We ran transition-state theory on rev-vdW-DF2//r²SCAN+rVV10 (no better than guessing on published processes) on the initial uptake of tricarbonyl(2,3-dimethylbutadiene)ruthenium with no inhibitor on bare cubic TaN(100), distorted versus methylated amorphous SiO2 (a model of SiOCH), with 2.8 Si-CH3 and 1.4 OH per nm² (precursor at 10 Pa) (remark: this method missed its lab check on sticking probabilities; first steps on ideal surfaces, not a film's selectivity; one patch of a glass that a learned potential made; the limits are for a further step that takes 1 s or no time; the slab may have a lower form; this approach missed its lab check on selectivity; uptake on SiOCH may be too low; uptake on TaN(100) may be too high) and found that its lower limit of log10 of the uptake rate on TaN(100) over that on SiOCH (250 °C) is 12.6, its lower limit of log10 of the uptake rate on TaN(100) over that on SiOCH (350 °C) is 11.6, its upper limit of log10 of the uptake rate on TaN(100) over that on SiOCH (250 °C) is 15.0 and its upper limit of log10 of the uptake rate on TaN(100) over that on SiOCH (350 °C) is 14.0.